With r2SCAN meta-GGA, we obtain for titanium tungsten carbide (TiW2C3) (R-3m) a ΔEf of -0.38 eV atom⁻¹.

Calculations on I1 Pd1 Te1 (P42/mmc) with r2SCAN+rVV10 yield a ΔEf of -0.35 eV atom⁻¹.

Calculations on AlIBr4 (C2/c) with rev-vdW-DF2 yield a ΔEf of -0.73 eV atom⁻¹.

Calculations on lithium thallium aluminum telluride (LiTlAl2Te4) (I422) with r2SCAN+rVV10 yield a ΔEf of -0.62 eV atom⁻¹.

As measured, LaNi2 (phase not stated) has a formation enthalpy of -59.9 kJ/mol. With r2SCAN meta-GGA, we obtain for C15 LaNi2 (Fd-3m) a ΔEf of -0.25 eV atom⁻¹.

With r2SCAN meta-GGA, we obtain for thallium silver copper sulfide (Tl2AgCuS2) (P21/m) a ΔEf of -0.27 eV atom⁻¹.

With r2SCAN+rVV10, we obtain for Cd2 P2 Sr2 Te1 (R-3m) a ΔEf of -1.10 eV atom⁻¹.

With r2SCAN+rVV10, we obtain for silver lutetium sulfide (AgLuS2) (R3m) a ΔEf of -1.49 eV atom⁻¹.